{"compound": "Ir(100) surface carrying 3.4 adsorbed bromine atoms per nm², with no termination before adsorption", "system": "removal of one surface atom as Ir(g), cell area 1.18 nm²", "method": "rev-vdW-DF2//r²SCAN+rVV10", "remark": "not checked against measurements; an upper bound", "removal energy (at the easiest site found, with any ligands taken from the surface) [eV]": 7.90}
{"compound": "TiO₂ (anatase, 16 f.u.) with Nd on 1 of the Ti sites and F on 1 of the O sites", "system": "minimum-energy configuration among those examined, symmetry P1, at zero applied stress, ideal anatase axes ordered a ≤ b", "method": "r²SCAN+rVV10", "remark": "not checked against measurements; the cell is polar, so this may be a frozen ferroelectric's response; includes local shifts around the defects", "ionic polarization from formal charges [μC/cm²]": 2.6}
{"compound": "Al(C2H5)(hfac) adsorbed on Al/Cu-terminated θ-CuAl2(101)", "system": "hfac: hexafluoroacetylacetonate", "method": "rev-vdW-DF2", "net Bader charge on the adsorbate [e]": -1.14, "work function change on adsorption (one adsorbate per 1.88 nm²) [eV]": 0.14, "highest harmonic wavenumber of the adsorbate [cm-1]": 3100}
{"compound": "SiH3(NMe2) adsorbed on Ge(111), with one Cl on each top Ge atom", "system": "molecular adsorption, coverage 0.80 nm⁻²", "method": "r²SCAN+rVV10", "remark": "not checked against measurements", "adsorption energy (negative if bound) [eV]": -0.37}
{"compound": "cubic ZnS (F-43m) containing 8.0×10²⁰ cm⁻³ substitutional Ga on Zn sites (3.12% site fraction)", "system": "periodically doped with neutral impurities, r2SCAN cell parameters from before doping, excluding SOC", "method": "LAK on r²SCAN geometries", "remark": "not checked against measurements", "shift of the valence band edge on doping (aligned at the host's cores) [eV]": -0.013, "spectral weight kept by the valence band edge [%]": 99, "share of the valence band edge on Ga [%]": 0.2, "spin splitting of the valence band edge (minority minus majority) [eV]": 0.014}
{"compound": "Si", "system": "substitutional gold next to substitutional tin, charge +1, spin 1, about C3v symmetry, nucleus: Si with 3 Si at 2.34 to 2.37 Å and 1 Sn at 2.54 Å, 4.24 Å from the atom with the most spin, mean of 3 alike", "method": "HSE06", "remark": "the ground state is unsure; the isotropic part lacks core polarization", "principal ²⁹Si hyperfine value (smallest in size) [MHz]": -0.77, "principal ²⁹Si hyperfine value (middle in size) [MHz]": -0.95, "principal ²⁹Si hyperfine value (largest in size) [MHz]": -5.72}
{"compound": "low-cristobalite SiO₂ (101) facet terminated by single silanols at 4.9/nm²", "system": "O atom (in HORu; bonded to H and Ru; accepting an H bond from O) of the adsorbed product of the step O-Ru(C5H5)* + H2O + H2O → O-Ru(OH)* + CpH + H2O (earlier: RuCp2 binds at O-H and loses Cp as CpH), at a coverage of 0.61/nm²", "method": "r²SCAN on r²SCAN+rVV10 geometries", "remark": "the product may have lower forms", "Bader charge of O (ground state) [e]": -1.20, "Bader charge of O (with the core hole, counting its charge) [e]": -0.77, "local spin moment of O (ground state) [μB]": 0.14, "local spin moment of O (with the core hole) [μB]": 0.03, "adsorbate's gain of Bader electrons with the core hole (which overstates the charge transfer)": 0.28}
{"compound": "a parallel bilayer of GaSe sliding from AbbA BccB to AbbA CaaC stacking", "system": "at +2% biaxial strain, sites lettered from the bottom, anions in capitals", "method": "rev-vdW-DF2", "remark": "not checked against measurements; sensitive to the choice of valence shells", "energy of a shear domain wall (Frenkel-Kontorova model) [eV/nm]": 0.665, "energy of a tensile domain wall (Frenkel-Kontorova model) [eV/nm]": 1.042, "width of a tensile domain wall (Frenkel-Kontorova model) [nm]": 6.20}
{"compound": "clean C54 TiSi₂(001) surface", "system": "W atom (in C6O5W; bonded to 6 C) of reacted W(CO)6 (split into C6O5W (on Si and Ti) and O (on Si and Ti)), at a coverage of 0.64/nm²", "method": "RPBE ΔSCF on r²SCAN+rVV10 geometries", "remark": "its lab check passed, but had no case like this; the thin slab distorts; the surface is metastable, as it has a lower form; its calibration, in a metal, may not carry over; other products may be lower; less sure for a transition metal in a compound", "core-level W 4f7/2 binding energy (from the Fermi level, calibrated to one measured line) [eV]": 31.69}
{"compound": "non-polar orthorhombic (Pbcn) HfO2 with Al on 9.38% of the cation sites and P on 9.38% of the cation sites", "system": "stress-free, one quasi-random Hf26Al3P3O64 cell", "method": "PBEsol", "remark": "not checked against measurements", "energy relative to the monoclinic phase [meV per formula unit]": 99.4}
{"compound": "adsorbate-free Ta(110) surface", "system": "ordered monolayer of the alkyne C8H6 (R-C≡CH → RCC* + ½ H2, R = phenyl), grafting density 4.35 molecules/nm², 2 per simulation cell", "method": "BEEF-vdW on rev-vdW-DF2 geometries", "remark": "not checked against measurements", "reaction energy per molecule (from the uncoated surface and the gas, negative if favourable) [eV]": -3.76, "work function of the uncoated surface [eV]": 5.00}
{"compound": "defective SrZrO₃ in the perovskite structure with 1 Sr vacancy and 2 Zr-site Nb per 8 f.u.", "system": "most stable configuration found, fully relaxed, P1 symmetry, pseudocubic a ≤ b ≤ c, clamped single-domain values at 0 K", "method": "LDA", "remark": "not checked against measurements; the cell is polar, so this may be a frozen ferroelectric's response", "permittivity between fields of ±1 MV/cm (along b)": 47.1, "polarization induced by 1 MV/cm (along b, in the stiffer sense) [μC/cm²]": 4.07, "energy density stored at 1 MV/cm (along b, in the stiffer sense) [J/cm³]": 2.05, "polarization induced by 1 MV/cm (along b, in the softer sense) [μC/cm²]": 4.09, "energy density stored at 1 MV/cm (along b, in the softer sense) [J/cm³]": 2.05}
{"compound": "a bilayer of ZrSSe (S-Zr-Se from the bottom) in AbC BcA stacking", "system": "sites lettered from the bottom, anions in capitals", "method": "HSE06 on r²SCAN+rVV10 geometries", "remark": "not checked against measurements", "calculated band gap [eV]": 1.30}
{"compound": "Zn(ads) on Mo(110) predosed with Zn to 14.3 atoms per nm²", "system": "A = 1.75 nm²", "method": "r²SCAN+rVV10//rev-vdW-DF2", "remark": "the same calculation in rev-vdW-DF2 missed its lab check on clean surfaces; the clean surface's cell may differ in width", "change in adsorption energy from the clean surface (positive if weaker) [eV]": 0.84}
{"compound": "rhombohedral LaAlO₃", "space_group": "R-3c", "system": "yttrium dopant on a lanthanum site, μi = μi(pure element) for every species", "method": "r²SCAN with HSE06 band edges", "remark": "not checked against measurements", "formation energy with Fermi level in mid gap [eV]": 0.30, "most stable charge with Fermi level in mid gap [e]": 0.00}
{"compound": "monoclinic HfO₂(-111) hydroxylated to 2.3 bridged and 2.3 terminal OH groups/nm²", "system": "C atom (bonded to 2 H and 2 C; one of 2 alike) of intact adsorbed BuOH, at a coverage of 0.76/nm²", "method": "PBEsol ΔSCF on r²SCAN+rVV10 geometries", "remark": "not checked against measurements", "core-level C 1s binding-energy shift (relative to C bonded to 2 H and 2 C in gaseous BuOH, a mean over 2 such atoms) [eV]": -0.03}